Calculated properties

Compound, Space group, System, Method, Remark, Result
monoclinic hafnium oxide, -, "yttrium replacing hafnium next to lithium at an interstitial site, charge +1, spin 1/2, about C1 symmetry, nucleus: O with 2 Hf at 2.10 to 2.23 Å and 1 Y at 2.28 Å, with the most spin", HSE06, "a lower, rearranged state exists", isotropic ¹⁷O hyperfine coupling a -43.8 MHz; axial ¹⁷O hyperfine coupling b (A∥ = a + 2b) -120 MHz; quadrupole coupling eQVzz/h of ¹⁷O -14.4 MHz; field-gradient asymmetry η 0.09; net spin on the atom (in its Voronoi cell) 0.804 electrons; net s spin on the atom (in its PAW sphere) 0.011 electrons
m-zirconia, -, "chlorine replacing oxygen next to lanthanum replacing zirconium, charge +1, spin 1/2, on the O site with 3 Zr at a mean 2.09 Å, about C1 symmetry, nucleus: O with 3 Zr at 2.03 to 2.18 Å, 2.65 Å from the atom with the most spin", DD-PBE0 on HSE06 geometries, this charge is never the stable one, isotropic ¹⁷O hyperfine coupling a -7.69 MHz; axial ¹⁷O hyperfine coupling b (A∥ = a + 2b) -8.10 MHz; quadrupole coupling eQVzz/h of ¹⁷O -0.82 MHz; net spin on the atom (in its Voronoi cell) 0.046 electrons
HfZrO₄ (HZO), "Pc, No. 7", "carbon replacing oxygen next to yttrium replacing zirconium, polar orthorhombic phase, Hf and Zr in alternate (001) planes, charge +2, spin 1/2, on the O site with 2 Hf and 2 Zr at a mean 2.19 Å, about C1 symmetry, nucleus: O with 1 C at 1.39 Å, 2 Zr at 2.19 to 2.36 Å and 1 Hf at 2.27 Å, 1.39 Å from the atom with the most spin", DD-PBE0 on HSE06 geometries, -, isotropic ¹⁷O hyperfine coupling a -9.01 MHz; axial ¹⁷O hyperfine coupling b (A∥ = a + 2b) -13.8 MHz; quadrupole coupling eQVzz/h of ¹⁷O -6.73 MHz; net spin on the atom (in its Voronoi cell) 0.084 electrons
corundum (alumina), -, "lanthanum replacing aluminum next to zirconium replacing aluminum, charge +2, spin 1/2, about C1 symmetry, nucleus: O with 4 Al at 1.85 to 1.97 Å, 2.58 Å from the atom with the most spin", DD-PBE0 on HSE06 geometries, -, isotropic ¹⁷O hyperfine coupling a -3.74 MHz; axial ¹⁷O hyperfine coupling b (A∥ = a + 2b) -4.33 MHz; quadrupole coupling eQVzz/h of ¹⁷O 2.19 MHz; net spin on the atom (in its Voronoi cell) 0.022 electrons